Computed values

r²SCAN+rVV10 predicts that Gd₂SnO₂Br₄ (Imm2) has a theoretical least direct gap of 2.61 eV.
r²SCAN+rVV10 gives SnF₃ (R-3) a change of the mean refractive index with pressure of 22.41 10⁻³ per GPa, a largest acousto-optic figure of merit for longitudinal sound of 24.12 10⁻¹⁵ s³/kg and a largest Brillouin figure n⁷p²/ρv of 196 10⁻⁹ m² s/kg.
r²SCAN with the coupling to phonons predicts that Li₃Pd₂H (P-3m1) has a Sommerfeld coefficient γ in r2SCAN of 2.30 mJ/(mol K²).
HSE06 predicts that KScOF₂ (P4/mmm) has a theoretical band gap of 5.6 eV.
r2SCAN gives Tl₃VO₃S (P6₃) a formation energy of -1.4 eV/atom.
r²SCAN, from the Fermi surface gives NiAs-type NbS (P63/mmc) a mean plasma frequency of 6.36 eV.
r²SCAN+rVV10 predicts that Rb₂I₆BrCl (P1) (remark: without LO-TO splitting) has a highest zone-center phonon of 182 cm-1.
HSE06 gives davemaoite (calcium metasilicate) (Pm-3m) a magnetic moment of 0.0 μB/atom.
r2SCAN gives Li₂ZnGa (F-43m) a resistivity at 300 K of 7 μΩ cm.
r2SCAN gives Cs₂GeCl₄ (Cmcm) an electronic permittivity by r2SCAN of 3.37.
HSE06 gives AgHg₂AsO₄ (Pbam) a theoretical least direct gap of 1.86 eV.
r2SCAN gives CsAc(CO₃)₂ (R-3m) a volume of 18 Å³/atom.